Calculated properties

- interstitial oxygen near the interface between amorphous La2O3 and the underlying amorphous SiO2, within the a-La2O3 film, 4.4 Å away from interface no. 1, (2 La, 1 Si)-coordinated at net charge +2, (2 La, 1 Si)-coordinated at net charge -2: HSE (remark: one site in one model; a metastable level; includes a wider rearrangement of the stack; the defect moves or rebonds away from this site; this method missed its lab check) trap energy E_T − E_V for the 0/-1 transition, with respect to the a-La2O3 valence band 2.45 eV, thermodynamic transition level (0/-1), energy below the conduction band minimum of amorphous La2O3 2.28 eV, trap energy E_T − E_V for the 0/-1 transition, with respect to the a-SiO2 valence band 4.52 eV, thermodynamic transition level (0/-1), energy below the conduction band minimum of amorphous SiO2 2.95 eV